First-principles data

crystal	symmetry	experiment	theory	energy of formation [eV/atom]
Ni₄CuZn₃	P4/mmm	-	r²SCAN	-0.18
Mg₂Ni₄PtO₈	I4/mmm	-	r2SCAN+U	-1.62
MnI₂	Pnnm	MnI2 (P-3m1): formation enthalpy = -59 kcal/mol (298 K)	HSE06	-0.88
YNb₂V₂Fe₈	P6/mmm	-	r²SCAN	-0.02